Experiment gives BaFe2O4 (Cmc21) a density of 4.806 g/cm³ (orthorhombic, X-ray density, XRD Rietveld refinement). BaFe2O4 [Cmc21, #36] was studied in r²SCAN, where its ρ_calc equals 4.83 g cm⁻³ and its crystal binding energy relative to isolated atoms equals 5.43 eV per atom.
La2CuNSe2 [Ibam, #72] was studied in GGA-PBE, where its ρ_calc equals 5.77 g cm⁻³, its E_compound − E_competing phases equals 106 meV/atom and its crystal binding energy relative to isolated atoms equals 5.15 eV per atom.
Within r²SCAN, Sr2AuSi3 [Fmmm] (no spin) is found to have a ρ_calc of 5.36 g cm⁻³, a crystal binding energy relative to isolated atoms of 4.19 eV per atom and a D(EF) of 0.11 per eV per atom.
KBrF2 [P4/mmm, #123] was studied in r2SCAN+rVV10, where its ρ_calc equals 3.17 g cm⁻³, its E_compound − E_competing phases equals 47 meV/atom and its crystal binding energy relative to isolated atoms equals 2.88 eV per atom.
Within GGA-PBE, TiReB4 [P63mc, #186] is found to have a ρ_calc of 8.49 g cm⁻³, an E_compound − E_competing phases of 255 meV/atom, a crystal binding energy relative to isolated atoms of 6.85 eV per atom and a D(EF) of 0.29 per eV per atom.
NaAuO2 [C2/m] was studied in GGA-PBE, where its ρ_calc equals 7.37 g cm⁻³, its E_compound − E_competing phases equals -114 meV/atom and its crystal binding energy relative to isolated atoms equals 3.38 eV per atom.
ScCoB2 [Pnma, #62] was studied in r²SCAN, where its ρ_calc equals 5.20 g cm⁻³, its E_compound − E_competing phases equals 28 meV/atom, its crystal binding energy relative to isolated atoms equals 5.95 eV per atom and its D(EF) equals 0.21 per eV per atom.
When LiOH(H2O) (C2/m) is measured, the density is 1.51 g/cm³ (293 K). Within r²SCAN, LiOH·H2O [Amm2, #38] is found to have a ρ_calc of 1.50 g cm⁻³, an E_compound − E_competing phases of 149 meV/atom and a crystal binding energy relative to isolated atoms of 3.59 eV per atom.
Experiment gives AgFeS2 (I-42d) a density of 4.53 g/cm³ (chalcopyrite). chalcopyrite-type AgFeS2 was studied in r²SCAN, where its ρ_calc equals 4.55 g cm⁻³, its E_compound − E_competing phases equals -30 meV/atom and its crystal binding energy relative to isolated atoms equals 3.80 eV per atom.
Within r²SCAN, Tl2PtS2 [Immm, #71] is found to have a ρ_calc of 9.02 g cm⁻³, an E_compound − E_competing phases of 33 meV/atom, a crystal binding energy relative to isolated atoms of 3.61 eV per atom and a D(EF) of 0.07 per eV per atom.
Within r²SCAN, La2Ni11Al6 [R-3m, #166] is found to have a ρ_calc of 6.82 g cm⁻³, an E_compound − E_competing phases of 83 meV/atom, a crystal binding energy relative to isolated atoms of 4.69 eV per atom and a D(EF) of 0.48 per eV per atom.
CaLaF5 [I41md, #109] was studied in r²SCAN, where its ρ_calc equals 5.01 g cm⁻³, its E_compound − E_competing phases equals 79 meV/atom and its crystal binding energy relative to isolated atoms equals 5.80 eV per atom.
Within r2SCAN+rVV10, Ag2Sn2Te3 [P-3m1] is found to have a ρ_calc of 6.85 g cm⁻³, an E_compound − E_competing phases of 45 meV/atom and a crystal binding energy relative to isolated atoms of 3.12 eV per atom.
Tm4AuN3 [P63/mmc, #194] was studied in r²SCAN, where its ρ_calc equals 11.92 g cm⁻³, its E_compound − E_competing phases equals 114 meV/atom and its D(EF) equals 0.34 per eV per atom.
Within r2SCAN+rVV10, ThTe2 [P-3m1] is found to have a ρ_calc of 6.74 g cm⁻³, an E_compound − E_competing phases of 79 meV/atom and a crystal binding energy relative to isolated atoms of 5.13 eV per atom.
Pb3Th2Cl14 [C2, #5] was studied in GGA-PBE, where its ρ_calc equals 2.09 g cm⁻³ and its crystal binding energy relative to isolated atoms equals 3.89 eV per atom.
Within r2SCAN+U, Cd2Ni3O5 [R-3m] is found to have a ρ_calc of 7.53 g cm⁻³ and an E_compound − E_competing phases of 62 meV/atom.
Within r2SCAN+rVV10, LiAgTe [F-43m, #216] is found to have a ρ_calc of 5.70 g cm⁻³, an E_compound − E_competing phases of 25 meV/atom and a crystal binding energy relative to isolated atoms of 3.04 eV per atom.
Mg2SiS4 [Pmn21, #31] was studied in r²SCAN, where its ρ_calc equals 2.08 g cm⁻³, its E_compound − E_competing phases equals 63 meV/atom and its crystal binding energy relative to isolated atoms equals 4.11 eV per atom.
Within r2SCAN+rVV10, K2ZnSnSe4 [I-42m, #121] is found to have a ρ_calc of 4.50 g cm⁻³, an E_compound − E_competing phases of -13 meV/atom and a crystal binding energy relative to isolated atoms of 3.23 eV per atom.
SiAs2S4 [P-421m, #113] was studied in r2SCAN+rVV10, where its ρ_calc equals 2.85 g cm⁻³, its E_compound − E_competing phases equals 64 meV/atom and its crystal binding energy relative to isolated atoms equals 3.67 eV per atom.
Within r2SCAN+U, FeTiNbO6 [Pna21] is found to have a ρ_calc of 4.53 g cm⁻³.
Within r2SCAN+U, RbAuMo2F6 [Fm-3m, #225] is found to have a ρ_calc of 6.29 g cm⁻³, an E_compound − E_competing phases of 438 meV/atom and a D(EF) of 0.42 per eV per atom.
Within r2SCAN+U+rVV10, Na3VO4·3H2O [R3] is found to have a ρ_calc of 2.54 g cm⁻³ and an E_compound − E_competing phases of -31 meV/atom.
Cs2PdBr4 [I4/mmm, #139] (no spin) was studied in r2SCAN+rVV10, where its ρ_calc equals 4.03 g cm⁻³ and its crystal binding energy relative to isolated atoms equals 3.07 eV per atom.
TlBiP2S6 [P21, #4] was studied in r²SCAN, where its ρ_calc equals 4.44 g cm⁻³, its E_compound − E_competing phases equals -11 meV/atom and its crystal binding energy relative to isolated atoms equals 3.32 eV per atom.
Within r²SCAN, LiCuMnTe2 [Fdd2, #43] is found to have a ρ_calc of 5.01 g cm⁻³, an E_compound − E_competing phases of 63 meV/atom and a crystal binding energy relative to isolated atoms of 3.20 eV per atom.
Within r²SCAN, SrPt(CN)4 [I41/a, #88] is found to have a ρ_calc of 3.86 g cm⁻³, an E_compound − E_competing phases of 159 meV/atom and a crystal binding energy relative to isolated atoms of 5.95 eV per atom.
Rb2OsO4 [P63/mcm] was studied in r²SCAN, where its ρ_calc equals 5.65 g cm⁻³ and its crystal binding energy relative to isolated atoms equals 4.51 eV per atom.
Within r²SCAN, Ni3Al6Si [I4/mmm, #139] is found to have a ρ_calc of 4.31 g cm⁻³, an E_compound − E_competing phases of 86 meV/atom, a crystal binding energy relative to isolated atoms of 4.42 eV per atom and a D(EF) of 0.15 per eV per atom.
Within rev-vdW-DF2, NiAs-type CuSn is found to have a ρ_calc of 7.97 g cm⁻³ and a D(EF) of 0.33 per eV per atom.
Within r²SCAN, Rb2Li14Pb3O14 [Immm, #71] is found to have a ρ_calc of 4.98 g cm⁻³, an E_compound − E_competing phases of -20 meV/atom and a crystal binding energy relative to isolated atoms of 3.94 eV per atom.